Calculated properties

Task: estimate the PBEsol result for ordered Sn0.2Si0.8C (I-4m2, No. 119) ((100) biaxial strain, ε = -3%).
Answer: volume 10.8 Å³ per atom

Q: What does MACE-MPA-0 (machine-learned potential) give for Hf3N2 (R3m) (+1.5% biaxial strain in the (0001) plane, other dimensions held)?
A: The energy relative to the unstrained cell is 9.588 meV/atom and the mean in-plane stress, positive in tension is 7.131 GPa.